Calculations on the (311) surface plane of Co<sub>4</sub>Fe<sub>3</sub> (space group C2/m) with r2SCAN yield a surface formation energy of 2.61 J m⁻².
Calculations on the (0001) surface plane of PdNi<sub>4</sub> (space group R-3m) with r2SCAN+rVV10 yield a surface formation energy of 1.98 J m⁻².